Q: What does r2SCAN+SOC give for orthorhombic Zr3Nb3Ir2 (space group Pmm2, No. 25)?
A: The near-Fermi-level density of states (DOS, window half-width ≈ 0.2 eV) is 0.799 states/eV per atom.

Task: estimate the HSE06 hybrid DFT result for hexagonal TiPdGe (space group P-6m2, No. 187) (remark: without LO-TO splitting).
Answer: highest optical phonon frequency at Γ 249 cm-1

In experiments on Sc2O3 (cubic, Ia-3) at ambient pressure, the band gap is 6.0 eV.
Task: estimate the SG4 result for B-type scandia (under 6 GPa pressure).
Answer: theoretical energy gap 3.54 eV

Q: What does HSE06 hybrid DFT give for thortveitite-type lutetium pyrosilicate (under 3 GPa pressure)?
A: The electron effective mass m* is 0.47 m_e.

Q: What does PET-MAD-S 1.6 (machine-learned potential) give for tetragonal Pb3BeS4 (space group P4/mmm, No. 123) (remark: without LO-TO splitting)?
A: The highest optical phonon frequency at Γ is 667 cm-1.

Task: estimate the r2SCAN+SOC result for BaIrO2 (space group Cmcm) (-1% biaxial strain in the (010) plane).
Answer: average volume per atom 17.1 Å^3/atom

Task: estimate the MACE-MPA-0 (machine-learned potential) result for monoclinic Pd5Cu3 (space group C2/m, No. 12) (remark: doubtful).
Answer: average volume per atom 14.5 Å^3/atom

Task: estimate the PET-OMat-S (machine-learned potential) result for trigonal Au3CuInBi (space group P3m1, No. 156) (remark: doubtful: it relaxed to a cell whose proportions differ from the given one's by over 8%).
Answer: average volume per atom 21.5 Å^3/atom

Q: What does r2SCAN meta-GGA give for rhombohedral LuBiC3N6 (space group R3, No. 146) (-1% (0001) biaxial strain)?
A: The electron effective mass m* is 1.11 m_e.

Task: estimate the HSE06@PBE result for tetragonal potassium hexabromoplatinate (K2PtBr6) (space group P4/mnc, No. 128).
Answer: theoretical energy gap 2.39 eV

Q: What does rev-vdW-DF2 give for monoclinic ZrTeSe4 (space group C2/m, No. 12) (+1.5% (100) biaxial strain) (remark: doubtful)?
A: The directional harmonic mean hole mass ⟨1/m_h*⟩⁻¹ is 0.130 m_e.

Q: What does RS-DDH give for monoclinic HgBr3 (space group C2, No. 5)?
A: The theoretical energy gap is 3.59 eV.